Calculated properties

Q: What does TM give for Zr3S4Te2 [P3m1]?
A: The density of states within about 0.4 eV of the Fermi level is 0.270 states/eV per atom.

Task: estimate the DFT-r2SCAN result for Sb replacing Se in a sheet of MoSSe (1 out of 12) (remark: doubtful).
Answer: ionization potential 5.6 eV

Q: What does HISS give for a CoRhF6(11-20) slab [R-3] (7.4 Å slab)?
A: The net magnetic moment is 0.5 μB per atom.

Q: What does r²SCAN+D3(BJ)-ATM give for the (100) surface of BaSrCdAs2 [Cmc21] (4.5 Å film)?
A: The surface energy is 0.8 J/m².

Task: estimate the MACE-MPA-0 (machine-learned potential) result for Hf2TiCrC4 [C2/m] (remark: without LO-TO splitting).
Answer: highest zone-center phonon frequency 685 cm⁻¹

Q: What does DFT-r2SCAN give for a neutral Ni-on-Cu antisite (next to 8 Cu and 2 Ni) in LaNiCu11 [P-1] (26-atom cell)?
A: The density of states within about 0.4 eV of the Fermi level is 0.413 states/eV per atom.

Task: estimate the DFT-HSE06 result for a Sr3Al2Ge2(010) slab [Immm] (12.0 Å slab).
Answer: density of states within about 0.2 eV of the Fermi level 0.325 states/eV per atom

Task: estimate the DFT-PBEsol result for an Y5Ir4In(110) slab [P4/mmm] (7.1 Å slab).
Answer: calculated band gap 0.0 eV

Task: estimate the DFT-PBEsol result for TaSnSe2 [P-6m2] (remark: without LO-TO splitting).
Answer: highest zone-center phonon frequency 282 cm⁻¹

Q: What does PBEsol+DMFT give for a Ti2NiAs(100) slab [P2_1/m] (9.3 Å slab)?
A: The largest lasting moment of a d shell in the paramagnet is 0.272 μB, the largest instantaneous moment of a d shell is 1.643 μB and the mass enhancement of the quasiparticles is 1.264.

Q: What does DFT-r2SCAN give for S replacing As (site 2 of 2) in Ba2GeAs2 [P2_1/c] (1 out of 16) (remark: doubtful: a missing or small moment may come from starting with too little spin, or none)?
A: The substitution energy is -0.7 eV.

Task: estimate the BEEF-vdW result for Ti replacing Zr (site 3 of 4) in HfZr4C2N3 [I4mm] (1 out of 20) (remark: doubtful: it includes the strain energy of another functional's geometry).
Answer: substitution energy 0.3 eV

Task: estimate the DFT-HSE06 result for Sb replacing Zn (next to 4 Te) in Zn5SSe2Te2 [I-4m2] (1 out of 15) (remark: doubtful: it includes the strain energy of another functional's geometry).
Answer: substitution energy 3.5 eV

Task: estimate the vdW-DF-cx result for a (0001)-oriented film of HfSi2 (≈11 Å thick, Hf → Nb substitution at the outermost Hf sites).
Answer: calculated band gap 0.0 eV

Task: estimate the DFT-HSE06 result for a RuRh2(001) slab [I4/mmm] (17.0 Å slab).
Answer: work function 4.7 eV

Q: What does DFT-r2SCAN give for the (010) surface of SnO [P212121] (13.6 Å film)?
A: The surface energy is 0.5 J/m².